DFT results

When interstitial H in amorphous InGaZnO4 of low density (5.53 g/cm³) (168-atom sample no. 6) is calculated with HSE06 (relaxed in HSE06) (remark: a learned potential made the glass; not checked against measurements; the RPA puts such levels lower in energy), the conduction band minimum minus the (+1/-1) transition level from the lowest formation energy over sites in each charge state (only the hydride included for -1) is -0.66 eV and the energy separation E$_C$ − E$_T$ for the +1/-1 transition between the lowest-energy sites of the two charge states is -0.27 eV.